{"formula": "Sc4SnBiN2", "sg": "P-6m2", "case": "O substituting for N, 1 in 8", "xc": "r2SCAN+D3(BJ)", "energy of substitution [eV]": -1.7}
{"formula": "(010) Ga3BNAs3 surface", "sg": "Cm, No. 8", "case": "7.3 Å thin film", "xc": "HSE", "computed band gap E_g [eV]": 1.7}
{"formula": "(010) LaSeO3F surface", "sg": "P21/m, No. 11", "case": "3.7 Å thin film", "xc": "HSE", "average nearest-neighbor distance [angstrom]": 1.914, "height difference between the highest and lowest nuclei in the film [angstrom]": 2.507, "minimum interatomic distance [angstrom]": 1.694}
{"formula": "In7Sn2", "sg": "P-31m, No. 162", "case": "Sb dopant on a Sn site, 1 out of 6", "xc": "PET-MAD-S 1.6 (machine-learned potential)", "energy of substitution [eV]": 0.1}
{"formula": "ordered CuIn1.5Ga1.5P2S2", "sg": "I222, No. 23", "xc": "r²SCAN", "ΔH_f [eV per atom]": -0.5}
{"formula": "dicalcium manganate (Ca2MnO4)", "case": "thin film exposing the (010) face, slab thickness of about 14 Å, indexed in the ordered cell, Ca atoms nearest the surface replaced with Mg", "xc": "HSE", "E_vac − E_CBM [eV]": 4.7}
{"formula": "(110) MgScHfFe surface", "sg": "P4mm, No. 99", "case": "8.6 Å thin film", "xc": "mTASK", "computed band gap E_g [eV]": 0.0}
{"formula": "(101) Hf3Ru2Pd surface", "sg": "P4/mmm, No. 123", "case": "12.1 Å thin film", "xc": "HSE", "remark": "doubtful: it includes the strain energy of another functional's geometry", "surface energy γ [J m-2]": 2.3}
{"formula": "TiMoCo6", "sg": "P4/mmm", "case": "Al substituting for Co (next to 8 Co, 2 Mo and 2 Ti), 1 in 24", "xc": "r²SCAN", "mean density of states in a window of roughly ±0.4 eV centred on E_F [states/eV per atom]": 0.790}
{"formula": "HfTi2SiO8", "sg": "Cmm2, No. 35", "case": "Fe dopant on a Ti site (site 2 of 2), 1 out of 4", "xc": "r2SCAN+rVV10", "total magnetization of the cell [μ_B]": 4, "highest spin moment of any atom [μ_B]": 3.212}
{"formula": "HgZn3SeTe3", "sg": "P3m1", "xc": "HSE", "computed widest band gap in the vicinity of the Fermi level [eV]": 0.696, "computed energy of the lowest unoccupied state relative to the highest occupied state [eV]": 0.696}
{"formula": "Pt10GeSi4", "sg": "P-1", "case": "Sn substituting for Si (site 2 of 2), 1 in 8", "xc": "GGA-PBEsol", "energy of substitution [eV]": 1.1}
{"formula": "ordered Mg2IrGe0.5Si0.5", "sg": "P-6m2, No. 187", "case": "As dopant on a Ge site, 1 out of 4", "xc": "optPBE-vdW", "mean density of states in a window of roughly ±0.4 eV centred on E_F [states/eV per atom]": 0.253}
{"formula": "NbNi2Sn", "case": "thin film exposing the (110) face, with a thickness of about 11 Å", "xc": "GGA-PBEsol", "WF [eV]": 4.6}
{"formula": "Rb2CaThSe4", "sg": "P2/m, No. 10", "case": "neutral native Th interstitial, calculated in a cell of 32 atoms", "xc": "r²SCAN", "maximum atomic displacement in the host lattice [angstrom]": 3.044}
{"formula": "MgO2", "sg": "Pa-3", "case": "Sb substituting for Mg, 1 in 16", "xc": "OFR2", "remark": "doubtful: it includes the strain energy of another functional's geometry", "energy of substitution [eV]": 6.6}
{"formula": "MgCdZn4O6", "case": "thin film exposing the (100) face, ~13 Å thick ({001} of the parent tetragonal lattice)", "xc": "HSE", "computed lowest direct bandgap [eV]": 2.315}
{"formula": "Y5ScCu4", "sg": "P4/mmm, No. 123", "xc": "r²SCAN", "atomic volume [Å³ per atom]": 22}
{"formula": "La3AlO", "sg": "Pm-3m", "xc": "GGA-PBEsol", "mean density of states in a window of roughly ±0.4 eV centred on E_F [states/eV per atom]": 0.680, "Hill-averaged shear modulus G_H [GPa]": 42.05, "modulus of elasticity (Hill average) [GPa]": 106.0, "elastic stiffness coefficient c11 [GPa]": 139.9, "elastic stiffness coefficient c12 [GPa]": 40.95, "elastic stiffness coefficient c44 [GPa]": 37.72}
{"formula": "TaWS3Se", "sg": "Cm, No. 8", "case": "freestanding sheet, 2 ML", "xc": "r2SCAN+SOC", "remark": "doubtful", "WF [eV]": 6.0}
{"formula": "Li3UO4", "sg": "I4/mmm", "xc": "PBEsol+U", "magnetic moment per atom [μ_B/atom]": 0.1}
{"formula": "Sr2ZnO3", "sg": "Immm, No. 71", "case": "neutral missing Zn atom, calculated in a cell of 30 atoms", "xc": "r2SCAN+rVV10", "computed widest band gap in the vicinity of the Fermi level [eV]": 1.590, "computed energy of the lowest unoccupied state relative to the highest occupied state [eV]": 0.326}
{"formula": "(100) Au4InSi surface", "sg": "P-1, No. 2", "case": "13.4 Å thin film", "xc": "r²SCAN", "computed band gap E_g [eV]": 0.0}
{"formula": "Rh4Cu5", "sg": "I4/mmm, No. 139", "xc": "SOGGA", "spectral reflectance at 589 nm [%]": 70.05, "refractive index at a wavelength of 589 nm": 2.714, "k (589 nm)": 4.738, "refractive index at a wavelength of 193 nm": 1.058, "k (193 nm)": 1.819}